| Crystal | Space group | Case | Functional | Result |
|---|---|---|---|---|
| PdAg5 | Cmmm | +2.4% biaxial strain in the (100) plane | GGA-PBEsol | D(E) averaged from about 0.2 eV below to about 0.2 eV above E$_{F}$ 0.289 states/eV per atom; ΔE vs. the undeformed cell 5.793 meV atom⁻¹; average in-plane stress (tensile positive) 2.159 GPa |
| Ag$_{8}$Al | I4/mmm, #139 | under biaxial strain of -1.5% in the (110) plane | DFT-LDA | D(E) averaged from about 0.2 eV below to about 0.2 eV above E$_{F}$ 0.282 states/eV per atom |